DFT results

r2SCAN+rVV10 predicts that the reaction N-H* + MoCl5 → N-MoCl4* + HCl at a full inhibitor layer of dichlorodimethylsilane (bound by SiMe2Cl2 + H* → SiC2H6Cl* + HCl; 2.6 per nm²), less one molecule per cell, on amorphous Si3N4 with 4.3 NH2 and 4.3 NH per nm² (1.16 nm² cell) (remark: one patch of a glass that a learned potential made; the slab has a lower form) has a Mo–N distance between the reacting atoms in the transition state of 2.12 Å, a N–H distance between the reacting atoms in the transition state of 1.37 Å, a Mo–Cl distance between the reacting atoms in the transition state of 3.79 Å and a H–Cl distance between the reacting atoms in the transition state of 1.58 Å.
r2SCAN+rVV10 predicts that the reaction [C2H2N3]* + Mo(CO)6 → [C2H2N3]Mo(CO)5* + CO at a full inhibitor layer of 1,2,4-triazole (bound by triazole + OH* → C2H2N3* + H2O; 2.7 per nm²) on amorphous Al2O3 with 7.2 OH per 100 Å² of surface (1.11 nm² supercell) (remark: an unconfirmed saddle; one patch of a glass that a learned potential made; the slab has a lower form) has a Mo–N distance between the reacting atoms in the transition state of 2.82 Å and a Mo–C distance between the reacting atoms in the transition state of 2.77 Å.
r2SCAN+rVV10 predicts that the reaction Mo(NtBu)2(NMe2)2 → Mo(NtBu)(NMe2)2* + NtBu* (Mo(NtBu)2(NMe2)2 = bis(tert-butylimido)bis(dimethylamido)molybdenum) at a full inhibitor layer of acetic acid (bound by AcOH → C2H3O* + O* + ½ H2; 3.9 per nm²) on bare Mo(110) (1.54 nm² cell) (remark: an unconfirmed saddle; the inhibitors move aside, over an unknown barrier) has a transition-state Mo-N distance of the reacting pairs, shorter of the two of 2.43 Å and a reacting Mo-N distance at the transition state (longer of two) of 2.73 Å.
r2SCAN+rVV10 gives the reaction Mo(NtBu)2(NMe2)2 → Mo(NtBu)2(NMe2)* + NMe2* (Mo(NtBu)2(NMe2)2 = bis(tert-butylimido)bis(dimethylamido)molybdenum) at a full inhibitor layer of butanal (bound by butanal → C4H7O* + ½ H2; 4.0 per nm²), less one molecule per cell, on clean W(110) (1.48 nm² supercell) (remark: the inhibitors move aside, over an unknown barrier) a Mo–N distance between the reacting atoms in the transition state of 2.81 Å, a Mo–W distance between the reacting atoms in the transition state of 4.59 Å and a N–W distance between the reacting atoms in the transition state of 2.11 Å.